Relaxed structures from a DFT study of PtAl2 (Fm-3m); fluorite-type structure, under a constant hydrostatic tension of 2 GPa, in tension along [111]

They can include metastable forms, forms that only their symmetry keeps from distorting, and reference structures, such as a clean host or a free molecule. Many lattices were held, and may come from another functional.

The crystal (PtAl2), relaxed in r2SCAN with its tensile strain held at 1% and its other strains free, under a hydrostatic tension of 2 GPa:
{"group": "R-3m", "cell": {"a": 4.177, "c": 10.37}, "sites": [["Al", "6c", 0, 0, 0.2487], ["Pt", "3a", 0, 0, 0]]}

The crystal (PtAl2), relaxed in r2SCAN with its tensile strain held at 2.5% and its other strains free, under a hydrostatic tension of 2 GPa:
{"group": "R-3m", "cell": {"a": 4.156, "c": 10.524}, "sites": [["Al", "6c", 0, 0, 0.2469], ["Pt", "3a", 0, 0, 0]]}

The crystal (PtAl2), relaxed in r2SCAN with its tensile strain held at 5% and its other strains free, under a hydrostatic tension of 2 GPa:
{"group": "R-3m", "cell": {"a": 4.122, "c": 10.78}, "sites": [["Al", "6c", 0, 0, 0.2444], ["Pt", "3a", 0, 0, 0]]}

The crystal (PtAl2), relaxed in r2SCAN with its tensile strain held at 7.5% and its other strains free, under a hydrostatic tension of 2 GPa:
{"group": "R-3m", "cell": {"a": 4.088, "c": 11.037}, "sites": [["Al", "6c", 0, 0, 0.2422], ["Pt", "3a", 0, 0, 0]]}

The crystal (PtAl2), relaxed in r2SCAN with its tensile strain held at 10% and its other strains free, under a hydrostatic tension of 2 GPa:
{"group": "R-3m", "cell": {"a": 4.053, "c": 11.294}, "sites": [["Al", "6c", 0, 0, 0.2402], ["Pt", "3a", 0, 0, 0]]}

The crystal (PtAl2), relaxed in r2SCAN with its tensile strain held at 12.5% and its other strains free, under a hydrostatic tension of 2 GPa:
{"group": "R-3m", "cell": {"a": 4.015, "c": 11.55}, "sites": [["Al", "6c", 0, 0, 0.2384], ["Pt", "3a", 0, 0, 0]]}

The crystal (PtAl2), relaxed in r2SCAN with its tensile strain held at 15% and its other strains free, under a hydrostatic tension of 2 GPa:
{"group": "R-3m", "cell": {"a": 3.98, "c": 11.807}, "sites": [["Al", "6c", 0, 0, 0.2373], ["Pt", "3a", 0, 0, 0]]}

The crystal (PtAl2), relaxed in r2SCAN with its tensile strain held at 17.5% and its other strains free, under a hydrostatic tension of 2 GPa:
{"group": "R-3m", "cell": {"a": 3.948, "c": 12.064}, "sites": [["Al", "6c", 0, 0, 0.2368], ["Pt", "3a", 0, 0, 0]]}

The crystal (PtAl2), relaxed in r2SCAN with its tensile strain held at 20% and its other strains free, under a hydrostatic tension of 2 GPa:
{"group": "R-3m", "cell": {"a": 3.918, "c": 12.32}, "sites": [["Al", "6c", 0, 0, 0.2367], ["Pt", "3a", 0, 0, 0]]}

The crystal (PtAl2), relaxed in r2SCAN with its tensile strain held at 22.5% and its other strains free, under a hydrostatic tension of 2 GPa:
{"group": "R-3m", "cell": {"a": 3.89, "c": 12.577}, "sites": [["Al", "6c", 0, 0, 0.237], ["Pt", "3a", 0, 0, 0]]}

The crystal (PtAl2), relaxed in r2SCAN with its tensile strain held at 25% and its other strains free, under a hydrostatic tension of 2 GPa:
{"group": "R-3m", "cell": {"a": 3.871, "c": 12.834}, "sites": [["Al", "6c", 0, 0, 0.2378], ["Pt", "3a", 0, 0, 0]]}

The crystal (PtAl2), relaxed in r2SCAN with its tensile strain held at 30% and its other strains free, under a hydrostatic tension of 2 GPa:
{"group": "R-3m", "cell": {"a": 3.846, "c": 13.347}, "sites": [["Al", "6c", 0, 0, 0.2408], ["Pt", "3a", 0, 0, 0]]}

The crystal (PtAl2), relaxed in r2SCAN with its tensile strain held at 32.5% and its other strains free, under a hydrostatic tension of 2 GPa:
{"group": "R-3m", "cell": {"a": 3.837, "c": 13.604}, "sites": [["Al", "6c", 0, 0, 0.2425], ["Pt", "3a", 0, 0, 0]]}

The crystal (PtAl2), relaxed in r2SCAN with its tensile strain held at 35% and its other strains free, under a hydrostatic tension of 2 GPa:
{"group": "R-3m", "cell": {"a": 3.832, "c": 13.86}, "sites": [["Al", "6c", 0, 0, 0.2444], ["Pt", "3a", 0, 0, 0]]}

The crystal (PtAl2), relaxed in r2SCAN with its tensile strain held at 27.5% and its other strains free, under a hydrostatic tension of 2 GPa:
{"group": "R-3m", "cell": {"a": 3.856, "c": 13.09}, "sites": [["Al", "6c", 0, 0, 0.239], ["Pt", "3a", 0, 0, 0]]}

The crystal (PtAl2), relaxed in PBEsol with its tensile strain held at 1% and its other strains free, under a hydrostatic tension of 2 GPa:
{"group": "R-3m", "cell": {"a": 4.176, "c": 10.366}, "sites": [["Al", "6c", 0, 0, 0.2487], ["Pt", "3a", 0, 0, 0]]}

The crystal (PtAl2), relaxed in PBEsol with its tensile strain held at 2.5% and its other strains free, under a hydrostatic tension of 2 GPa:
{"group": "R-3m", "cell": {"a": 4.154, "c": 10.52}, "sites": [["Al", "6c", 0, 0, 0.2469], ["Pt", "3a", 0, 0, 0]]}

The crystal (PtAl2), relaxed in PBEsol with its tensile strain held at 5% and its other strains free, under a hydrostatic tension of 2 GPa:
{"group": "R-3m", "cell": {"a": 4.119, "c": 10.777}, "sites": [["Al", "6c", 0, 0, 0.2443], ["Pt", "3a", 0, 0, 0]]}

The crystal (PtAl2), relaxed in PBEsol with its tensile strain held at 7.5% and its other strains free, under a hydrostatic tension of 2 GPa:
{"group": "R-3m", "cell": {"a": 4.085, "c": 11.033}, "sites": [["Al", "6c", 0, 0, 0.2422], ["Pt", "3a", 0, 0, 0]]}

The crystal (PtAl2), relaxed in PBEsol with its tensile strain held at 10% and its other strains free, under a hydrostatic tension of 2 GPa:
{"group": "R-3m", "cell": {"a": 4.05, "c": 11.29}, "sites": [["Al", "6c", 0, 0, 0.2402], ["Pt", "3a", 0, 0, 0]]}

The crystal (PtAl2), relaxed in PBEsol with its tensile strain held at 12.5% and its other strains free, under a hydrostatic tension of 2 GPa:
{"group": "R-3m", "cell": {"a": 4.013, "c": 11.547}, "sites": [["Al", "6c", 0, 0, 0.2385], ["Pt", "3a", 0, 0, 0]]}

The crystal (PtAl2), relaxed in PBEsol with its tensile strain held at 15% and its other strains free, under a hydrostatic tension of 2 GPa:
{"group": "R-3m", "cell": {"a": 3.975, "c": 11.803}, "sites": [["Al", "6c", 0, 0, 0.2373], ["Pt", "3a", 0, 0, 0]]}

The crystal (PtAl2), relaxed in PBEsol with its tensile strain held at 17.5% and its other strains free, under a hydrostatic tension of 2 GPa:
{"group": "R-3m", "cell": {"a": 3.942, "c": 12.06}, "sites": [["Al", "6c", 0, 0, 0.2368], ["Pt", "3a", 0, 0, 0]]}

The crystal (PtAl2), relaxed in PBEsol with its tensile strain held at 20% and its other strains free, under a hydrostatic tension of 2 GPa:
{"group": "R-3m", "cell": {"a": 3.911, "c": 12.316}, "sites": [["Al", "6c", 0, 0, 0.2366], ["Pt", "3a", 0, 0, 0]]}

The crystal (PtAl2), relaxed in PBEsol with its tensile strain held at 22.5% and its other strains free, under a hydrostatic tension of 2 GPa:
{"group": "R-3m", "cell": {"a": 3.884, "c": 12.573}, "sites": [["Al", "6c", 0, 0, 0.2369], ["Pt", "3a", 0, 0, 0]]}

The crystal (PtAl2), relaxed in PBEsol with its tensile strain held at 25% and its other strains free, under a hydrostatic tension of 2 GPa:
{"group": "R-3m", "cell": {"a": 3.864, "c": 12.83}, "sites": [["Al", "6c", 0, 0, 0.2375], ["Pt", "3a", 0, 0, 0]]}

The crystal (PtAl2), relaxed in PBEsol with its tensile strain held at 27.5% and its other strains free, under a hydrostatic tension of 2 GPa:
{"group": "R-3m", "cell": {"a": 3.848, "c": 13.086}, "sites": [["Al", "6c", 0, 0, 0.2388], ["Pt", "3a", 0, 0, 0]]}

The crystal (PtAl2), relaxed in PBEsol with its tensile strain held at 32.5% and its other strains free, under a hydrostatic tension of 2 GPa:
{"group": "R-3m", "cell": {"a": 3.825, "c": 13.599}, "sites": [["Al", "6c", 0, 0, 0.2418], ["Pt", "3a", 0, 0, 0]]}

The crystal (PtAl2), relaxed in PBEsol with its tensile strain held at 35% and its other strains free, under a hydrostatic tension of 2 GPa:
{"group": "R-3m", "cell": {"a": 3.818, "c": 13.856}, "sites": [["Al", "6c", 0, 0, 0.2435], ["Pt", "3a", 0, 0, 0]]}

The crystal (PtAl2), relaxed in PBEsol with its tensile strain held at 30% and its other strains free, under a hydrostatic tension of 2 GPa:
{"group": "R-3m", "cell": {"a": 3.834, "c": 13.343}, "sites": [["Al", "6c", 0, 0, 0.2401], ["Pt", "3a", 0, 0, 0]]}

The crystal (PtAl2), relaxed in RPBE with its tensile strain held at 1% and its other strains free, under a hydrostatic tension of 2 GPa:
{"group": "R-3m", "cell": {"a": 4.236, "c": 10.514}, "sites": [["Al", "6c", 0, 0, 0.2487], ["Pt", "3a", 0, 0, 0]]}

The crystal (PtAl2), relaxed in RPBE with its tensile strain held at 2.5% and its other strains free, under a hydrostatic tension of 2 GPa:
{"group": "R-3m", "cell": {"a": 4.215, "c": 10.67}, "sites": [["Al", "6c", 0, 0, 0.2469], ["Pt", "3a", 0, 0, 0]]}

The crystal (PtAl2), relaxed in RPBE with its tensile strain held at 5% and its other strains free, under a hydrostatic tension of 2 GPa:
{"group": "R-3m", "cell": {"a": 4.18, "c": 10.931}, "sites": [["Al", "6c", 0, 0, 0.2443], ["Pt", "3a", 0, 0, 0]]}

The crystal (PtAl2), relaxed in RPBE with its tensile strain held at 7.5% and its other strains free, under a hydrostatic tension of 2 GPa:
{"group": "R-3m", "cell": {"a": 4.146, "c": 11.191}, "sites": [["Al", "6c", 0, 0, 0.2421], ["Pt", "3a", 0, 0, 0]]}

The crystal (PtAl2), relaxed in RPBE with its tensile strain held at 10% and its other strains free, under a hydrostatic tension of 2 GPa:
{"group": "R-3m", "cell": {"a": 4.112, "c": 11.451}, "sites": [["Al", "6c", 0, 0, 0.2402], ["Pt", "3a", 0, 0, 0]]}

The crystal (PtAl2), relaxed in RPBE with its tensile strain held at 12.5% and its other strains free, under a hydrostatic tension of 2 GPa:
{"group": "R-3m", "cell": {"a": 4.075, "c": 11.711}, "sites": [["Al", "6c", 0, 0, 0.2385], ["Pt", "3a", 0, 0, 0]]}

The crystal (PtAl2), relaxed in RPBE with its tensile strain held at 15% and its other strains free, under a hydrostatic tension of 2 GPa:
{"group": "R-3m", "cell": {"a": 4.037, "c": 11.972}, "sites": [["Al", "6c", 0, 0, 0.2371], ["Pt", "3a", 0, 0, 0]]}

The crystal (PtAl2), relaxed in RPBE with its tensile strain held at 17.5% and its other strains free, under a hydrostatic tension of 2 GPa:
{"group": "R-3m", "cell": {"a": 4.004, "c": 12.232}, "sites": [["Al", "6c", 0, 0, 0.2367], ["Pt", "3a", 0, 0, 0]]}

The crystal (PtAl2), relaxed in RPBE with its tensile strain held at 20% and its other strains free, under a hydrostatic tension of 2 GPa:
{"group": "R-3m", "cell": {"a": 3.973, "c": 12.492}, "sites": [["Al", "6c", 0, 0, 0.2367], ["Pt", "3a", 0, 0, 0]]}

The crystal (PtAl2), relaxed in RPBE with its tensile strain held at 22.5% and its other strains free, under a hydrostatic tension of 2 GPa:
{"group": "R-3m", "cell": {"a": 3.947, "c": 12.752}, "sites": [["Al", "6c", 0, 0, 0.237], ["Pt", "3a", 0, 0, 0]]}

The crystal (PtAl2), relaxed in RPBE with its tensile strain held at 25% and its other strains free, under a hydrostatic tension of 2 GPa:
{"group": "R-3m", "cell": {"a": 3.926, "c": 13.013}, "sites": [["Al", "6c", 0, 0, 0.2378], ["Pt", "3a", 0, 0, 0]]}

The crystal (PtAl2), relaxed in RPBE with its tensile strain held at 30% and its other strains free, under a hydrostatic tension of 2 GPa:
{"group": "R-3m", "cell": {"a": 3.901, "c": 13.533}, "sites": [["Al", "6c", 0, 0, 0.2407], ["Pt", "3a", 0, 0, 0]]}

The crystal (PtAl2), relaxed in RPBE with its tensile strain held at 32.5% and its other strains free, under a hydrostatic tension of 2 GPa:
{"group": "R-3m", "cell": {"a": 3.892, "c": 13.793}, "sites": [["Al", "6c", 0, 0, 0.2423], ["Pt", "3a", 0, 0, 0]]}

The crystal (PtAl2), relaxed in RPBE with its tensile strain held at 35% and its other strains free, under a hydrostatic tension of 2 GPa:
{"group": "R-3m", "cell": {"a": 3.885, "c": 14.054}, "sites": [["Al", "6c", 0, 0, 0.2441], ["Pt", "3a", 0, 0, 0]]}

The crystal (PtAl2), relaxed in RPBE with its tensile strain held at 27.5% and its other strains free, under a hydrostatic tension of 2 GPa:
{"group": "R-3m", "cell": {"a": 3.911, "c": 13.273}, "sites": [["Al", "6c", 0, 0, 0.239], ["Pt", "3a", 0, 0, 0]]}
